[DFT (r2SCAN)] Mg2Pt5ZnB2 (#127): formation energy = -0.60 eV/atom
[r2SCAN+rVV10] Rb3LaBi2S6 (#12): formation energy = -1.36 eV/atom